DFT results

Within PBEsol on HSE06 geometries, As on Ga's site next to Ga on As's site in zinc-blende GaAs in F-43m (charge -1, spin 1/2, about C3v symmetry, nucleus: Ga with 3 Ga at 2.39 Å and 1 As at 2.49 Å, part of the defect, 4.03 Å from the atom with the most spin) (remark: this charge is never the stable one) is found to have a net spin on the atom (in its Voronoi cell) of 0.032 electrons.
The reaction Ge-Ge + CH3OH → Ge-OCH3 + H-Ge of one molecule with one Ge-Ge bond in amorphous-phase GeSe (cleaving one typical 2.47 Å bond, attacked Ge center with 2 Se and 2 Ge ligands, leaving Ge with 2 Se and 2 Ge, angles to the bond at the leaving atom 91°, 102° and 151°) was studied in r2SCAN+rVV10 (remark: this method missed its lab check on reaction energies; a learned potential made the glass; other bonds change too), where its free energy of reaction (each gas at 1 bar, 25 °C) equals 2.07 eV, its free energy of reaction (each gas at 1 bar, 400 °C) equals 2.73 eV and its free energy of reaction (each gas at 1 bar, 900 °C) equals 3.54 eV.